DFT results

Crystal, System, Functional, Remark, Result
clean monoclinic HfO2(-111) surface, "Mo atom (bonded to O and 4 Cl, and to O of the surface) of intact adsorbed MoOCl4, coverage 0.76 per nm²", HSE06 ΔSCF on r2SCAN+rVV10 geometries, "not checked against measurements; less sure, as electrons probably drifted into a level that the hole pulls down; less sure for a transition metal in a compound", Mo 3d5/2 XPS chemical shift with respect to Mo bound to O and 4 Cl in gas-phase MoOCl4 -2.02 eV
clean Mo(110), "band of the symmetric Si-C stretch of CH3 bonded to Mo and Si (one mode per cell) at the reacting site after the step SiHMe3 → SiMe3* + H*, 1.1 nm² cell", rev-vdW-DF2, the product may have lower forms, mean bond length ⟨r⟩ of the stretching bonds 1.928 Å